Simulation summary

formula & system & method & remark & thermochemical threshold at 0 K [eV] \\
\hline
the gas-phase dissociative ionization e⁻ + GaH2(NHtBu) → GaH2 + NHtBu⁺ (rearranged) + 2 e⁻ & - & r2SCAN-D4//ωB97X-D3(BJ) & not checked against measurements & 8.56 \\
gas-phase ion-pair formation e⁻ + Hf(NMe2)2(OMe) → Hf(NMe2)(OMe)⁺ + NMe2⁻ + e⁻ & - & r2SCAN-D4//ωB97X-D3(BJ) & not checked against measurements & 9.07 \\
NH$_2$⁻ formation from Co(NH$_2$)$_2$ by gas-phase DEA with loss of neutral Co(NH$_2$) & - & B2GP-PLYP-D3(BJ)//ωB97X-D3(BJ) & not checked against measurements & 3.11 \\
ion-pair production in the gas phase (e + C$_2$H$_6$ → C$_2$H$_5$⁺ + H⁻ + e) & parent molecule: ethane & ωB97M-V//ωB97X-D3(BJ) & not checked against measurements & 11.50 \\